Simulation summary

| Formula | Case | Theory | Remark | Result |
|---|---|---|---|---|
| Pca21-phase Hf0.5Zr0.5O2 doped with 6.25% La and 3.12% Ti (cation-site basis) and containing 1.56% compensating O vacancies (O-site basis) | 0 GPa, Zr15Hf14La2TiO63 quasirandom supercell, single configuration, single domain, 1-axis on the long axis, 3-axis on the polarization vector as defined from cubic fluorite | r²SCAN+rVV10 | not checked against measurements | piezoelectric constant e33 -1.63 C/m²; piezoelectric constant e31 -1.76 C/m²; piezoelectric constant e32 -1.77 C/m²; piezoelectric constant e15 -0.32 C/m²; piezoelectric constant e24 0.67 C/m² |
| polar Pca2₁ phase of ZrO2 with 12.5 cat.% Gd and compensating vacancies on 3.12% of O sites | 0 GPa, Zr28Gd4O62 quasirandom supercell, single configuration, single domain, 1-axis on the long axis, 3-axis on the polarization vector as defined from cubic fluorite | PBEsol | not checked against measurements; a more distorted form of the stress-free polar phase is lower | piezoelectric constant e33 -1.04 C/m²; piezoelectric constant e31 -0.16 C/m²; piezoelectric constant e32 -1.07 C/m²; piezoelectric constant e15 0.03 C/m²; piezoelectric constant e24 0.86 C/m² |
| polar Pca2₁ phase of HfO2 with 6.25 cat.% Y and compensating vacancies on 1.56% of O sites | (111)-oriented film, ε = -1% (biaxial), one Hf30Y2O63 special quasirandom structure, monodomain, x1 along the long cell axis, x3 along P referenced to fluorite | LDA | not checked against measurements | piezoelectric constant e33 -1.52 C/m²; piezoelectric constant e31 -0.86 C/m²; piezoelectric constant e32 -1.32 C/m²; piezoelectric constant e15 -0.07 C/m²; piezoelectric constant e24 0.71 C/m² |
| wurtzite-type GaN with lithium substituted on 4.17% and zirconium on 8.33% of the cation sites | σ = 0, monodomain, single SQS configuration, Ga42Zr4Li2N48 | r2SCAN | not checked against measurements | piezoelectric constant e33 1.01 C/m²; piezoelectric constant e31 -0.44 C/m²; piezoelectric constant e15 -0.27 C/m²; piezoelectric constant e31,f of a clamped film -0.75 C/m² |
| polar Pca2₁ phase of ZrO2 with 3.12 cat.% Ba and compensating vacancies on 1.56% of O sites | (111)-oriented film, ε = 0% (biaxial), one Zr31BaO63 special quasirandom structure, monodomain, x1 along the long cell axis, x3 along P referenced to fluorite | r2SCAN | not checked against measurements | piezoelectric constant e33 -1.44 C/m²; piezoelectric constant e31 -1.90 C/m²; piezoelectric constant e32 -2.04 C/m²; piezoelectric constant e15 -0.32 C/m²; piezoelectric constant e24 0.64 C/m² |
| wurtzite-type AlN with zinc substituted on 25% and tantalum on 12.5% of the cation sites | σ = 0, monodomain, single SQS configuration, Al30Zn12Ta6N48 | r²SCAN+rVV10 | not checked against measurements | piezoelectric constant e33 1.73 C/m²; piezoelectric constant e31 -0.48 C/m²; piezoelectric constant e15 -0.26 C/m²; piezoelectric constant e31,f of a clamped film -1.17 C/m² |
| polar orthorhombic (Pca21) Hf0.5Zr0.5O2 with Ba on 3.12% of the cation sites and compensating vacancies on 1.56% of the O sites | (001) film at -1% biaxial strain, one quasi-random Zr16Hf15BaO63 cell, single domain, axis 1 the long one and 3 along the polarization as counted from fluorite | r2SCAN | not checked against measurements | piezoelectric constant e33 -1.05 C/m²; piezoelectric constant e31 -1.35 C/m²; piezoelectric constant e32 -1.74 C/m²; piezoelectric constant e15 -0.19 C/m²; piezoelectric constant e24 0.67 C/m² |
| ferroelectric orthorhombic (Pca2_1) Hf0.5Zr0.5O2 with 1.56% uncompensated oxygen vacancies (per O site) | (111)-oriented film, ε = +2% (biaxial), one Hf16Zr16O63 special quasirandom structure, monodomain, x1 along the long cell axis, x3 along P referenced to fluorite | LDA | not checked against measurements | piezoelectric constant e33 -1.61 C/m²; piezoelectric constant e31 -1.65 C/m²; piezoelectric constant e32 -1.56 C/m²; piezoelectric constant e15 -0.24 C/m²; piezoelectric constant e24 0.77 C/m² |